| Compound | Symmetry | Theory | Onset of direct absorption at 1 per μm [eV] | Calculated onset above band gap [eV] | Onset of direct absorption at 10 per μm [eV] | Direct absorption at 589 nm [per μm] | Efficiency of an ideal solar cell 0.5 μm thick by direct absorption [%] |
|---|---|---|---|---|---|---|---|
| La₂(HPO₃)₃·2H₂O | P1̄, #2 | r²SCAN shifted to the HSE06 gap | 7.50 | 0.05 | 7.79 | 0.00 | 0.0 |